Formula  Symmetry  Case  Theory  Band gap used in the calculation (HSE06 with spin-orbit coupling) [eV]
Bi3AlS6  Cmc21  -  r2SCAN's bands fitted to HSE06's (with spin-orbit coupling)  1.53
wurtzite-stannite copper zinc germanium sulfide  -  temperature: 600, bands: hse06, carriers: holes, doping: 19  r2SCAN's bands fitted to HSE06's (with spin-orbit coupling)  1.77